## MnP-type RhSi(011) slab in which one Rh atom 0.8 Å below the Si-terminated surface is replaced by Ni, axes b < a < c
BEEF-vdW on rescaled rev-vdW-DF2 geometries results
remark: the same calculation in rev-vdW-DF2 missed its lab check on pure metals
energy change on replacing one Rh with Ni (solid Rh and ferromagnetic solid Ni reservoirs): 0.53 eV
energy of segregation from the corresponding site 3.3 Å deep to this site (negative if favorable): -0.10 eV

## oxygen interstitial (O_i) in a-In-Ga-Zn-O with In:Ga:Zn = 2:3:1, at a site where it rests at charge 0 as a peroxide ion, with O bonded to In at 2.13 Å, In at 2.19 Å, and O bonded to Ga at 2.00 Å, Zn at 2.01 Å
HISS results
remark: a learned potential made the glass; not checked against measurements, and a related check on crystals missed; one site in one model
trap depth E<sub>c</sub> − E<sub>t</sub> (-2/0): 1.20 eV
trap level E<sub>t</sub> − E<sub>v</sub> (-2/0): 2.42 eV

## hydroxylated α-cristobalite SiO<sub>2</sub>(101) (single silanols, 4.9 OH/nm²), band of the O-H stretch of hydrogen-bonded OH bonded to Si (one mode per cell) at the reacting site before the step Hf-O-H* + SiH3(NiPr2) → Hf-O-SiH3* + HNiPr2 (earlier: HfCl4 binds at O-H and loses Cl as HCl, then H2O replaces the grafted group's Cl with OH, releasing HCl (three times)), 1.6 nm² cell
DFT-PBEsol results
remark: not checked against measurements
integrated IR absorption intensity per cell, polarised along the surface normal: 290 km/mol

## single gas-phase pair of neutral He and Ba atoms, lowest electronic state found
scalar-relativistic r2SCAN results
HOMO level at 0.8 Å separation: -2.41 eV
HOMO level at 0.9 Å separation: -2.44 eV
HOMO level at 1 Å separation: -2.43 eV
HOMO level at 1.1 Å separation: -2.39 eV
HOMO level at 1.2 Å separation: -3.29 eV
HOMO level at 1.3 Å separation: -3.24 eV